Computed values

| Compound | Symmetry | Case | Functional | Theoretical energy gap [eV] | experiment |
|---|---|---|---|---|---|
| TiAsTe | #71 | - | r2SCAN | 0.00 | - |
| cinnabar-type mercury(II) selenide | - | - | r2SCAN+rVV10 | 1.03 | HgSe (F-43m): band gap = 0.0 eV (zero-gap material) |
| Zn3Sr3As4 | #220 | - | r2SCAN+rVV10 | 0.76 | - |
| NaCaTa2N4 | R-3m | - | r2SCAN+rVV10 | 0.00 | - |
| YTl2O | P4/nmm | - | r2SCAN+rVV10 | 0.00 | - |
| CuAsTe | #62 | - | HSE06 | 0.00 | - |
| NaSrSbF6 | P3 | - | r2SCAN | 5.03 | - |
| half-Heusler PtScSb | #216 | - | DD-r2SCANH with spin-orbit coupling | 0.83 | - |
| W2MnB2 | P4/mbm | - | r2SCAN | 0.00 | - |
| CoKClF3 | #100 | - | HSE06 | 2.23 | - |
| Ac2Ge3O9 | I23 | start: HSE06 | GW (G0W0@HSE06) | 4.23 | - |
| PtRb2Cl4F2 | #139 | - | HSE06 | 3.22 | - |